DFT results

r²SCAN run on Pt in No. 225, substitutional Al solute on the Pt site at a coherent (111) twin boundary finished: Bader charge of Al (on the site nearest the fault plane) = 2.27 e, distance from Al to its nearest atom (on the site nearest the fault plane) = 2.743 Å, Bader charge of Al (far from the fault) = 2.29 e, distance from Al to its nearest atom (far from the fault) = 2.73 Å, relaxation volume (far from the fault) = -2.0 Å³
r2SCAN on r2SCAN+rVV10 geometries run on AlN(10-10) with 1 ML of NH2 on Al and 1 ML of H on N (1 ML = one per top-layer atom of that element), Al atom (in CH3Al; bonded to C, and to 3 N of the surface) of the adsorbed product of the step N-H* + N-AlMe2* → (N)2AlMe* + CH4 (earlier: AlMe3 monomer binds at N-H and loses Me as CH4), coverage = 1.08/nm2 (remark: the product may have lower forms) finished: Bader charge of Al (ground state) = 2.36 e, Bader charge of Al (with the core hole, counting its charge) = 2.53 e, adsorbate's gain of Bader electrons with the core hole (which overstates the charge transfer) = 0.55
r2SCAN on r2SCAN+rVV10 geometries run on a-Al2O3 (7.2 OH/nm²), surface Al atom (bonded to 5 O, and to N of the adsorbate; 1.9 Å below the adsorbate-free surface's top heavy atom) beside intact adsorbed MeNH2, coverage = 0.90/nm2 (remark: one small patch, and a learned potential made the glass; the surface is metastable, as it has a lower form) finished: Bader charge of Al (ground state) = 2.51 e, Bader charge of Al (with the core hole, counting its charge) = 2.94 e
r2SCAN on r2SCAN+rVV10 geometries run on clean RuAl(110), surface Al atom (bonded to 6 Ru and 3 Al, and to Ru of the adsorbate; 0.1 Å above the adsorbate-free surface's top heavy atom) beside intact adsorbed Ru(EtCp)2, coverage = 1.00/nm2 (remark: partly dissociated, with a bond stretched by over 18%; at best metastable, as a reacted form is lower) finished: Bader charge of Al (ground state) = 1.73 e, Bader charge of Al (with the core hole, counting its charge) = 0.29 e
r²SCAN run on monoclinic HfO2(010) between TiN(001) electrodes with 3.7 more O per nm², added Al atom (bonded to 5 O at 1.84 to 1.98 Å; 2.4 Å into the monoclinic HfO2(010) from the electrode's outer plane) at Al on N's site (2.4 Å into the monoclinic HfO2(010) from the electrode's outer plane) in a stack (remark: one small model of the interface; includes a wider rearrangement of the stack; atoms move off their sites) finished: Bader charge of Al (ground state) = 2.55 e, gain of electrons on the atom with a core hole (in the bands within about 1 eV of the Fermi level) = 0.03
r2SCAN on r2SCAN+rVV10 geometries run on adsorbate-free Al (111) facet, surface Al atom (bonded to 8 Al, and to O of the adsorbate; 0.3 Å above the adsorbate-free surface's top heavy atom; one of 2 alike) beside intact adsorbed acetic acid, coverage = 0.91/nm2 finished: Bader charge of Al (ground state) = 0.78 e, Bader charge of Al (with the core hole, counting its charge) = -0.46 e, range of the initial-state Al 2p3/2 shifts over the like atoms (highest less lowest) = 0.30 eV
r2SCAN on r2SCAN+rVV10 geometries run on clean NiAl(110), surface Al atom (bonded to 6 Ni and 2 Al, and to N of the adsorbate; 0.4 Å above the adsorbate-free surface's top heavy atom; one of 2 alike) beside intact adsorbed Hf(NMe2)4, coverage = 1.08/nm2 finished: Bader charge of Al (ground state) = 1.81 e, Bader charge of Al (with the core hole, counting its charge) = 0.49 e
r2SCAN+rVV10 run on single Al adatom on freestanding graphene with one C vacancy, lattice expanded 6% in both in-plane directions, as adsorbed finished: Bader charge of Al = 2.36 e, Hirshfeld moment of Al = 0.08 μB, net spin moment = 1 μB, shortest Al-C distance = 1.82 Å